BaAlGaB2O7 in R3
functional: AM05
remark: doubtful: it includes the strain energy of another functional's geometry
energy of mixing from BaGa2B2O7 and BaAl2B2O7 in the R32 structure: -1.867 meV/atom